Simulation summary

HSE12s predicts that AgAu8Zn6 (R-3) has an electronic density of states near the Fermi level (within about 0.4 eV) of 0.240 states/eV per atom.

PBEsol+DMFT gives a (100)-oriented GeNi5 surface (C2/m) (11.0 Å film) a highest long-lived on-site d-electron moment in the paramagnetic (PM) phase of 0.347 μB, a largest equal-time local magnetic moment of any d shell of 1.024 μB and a m*/m_band of 1.978.

HSE predicts that a (010)-oriented delta-GeMn2O4 surface (9.3 Å film) (remark: not the ground state) has a calculated E_gap of 1.89 eV.

r²SCAN gives a (100)-oriented Cr2Si2Yb surface (I4/mmm) (3.7 Å film) (remark: 4f moments left out) a magnetization M of 1.61 μB per atom.